First-principles data

Task: estimate the DD-PBE0 on HSE06 geometries result for a silicon substitutional on gallium adjacent to an oxygen substitutional on arsenic (SiGa–OAs) in ZB GaAs (-1 charge state, S = 1/2, symmetry close to Cs) (remark: this charge is never the stable one).
Answer: total arsenic spin population 0.41 electrons, total gallium spin population 0.57 electrons, total oxygen spin population 0.03 electrons and total silicon spin population 0.00 electrons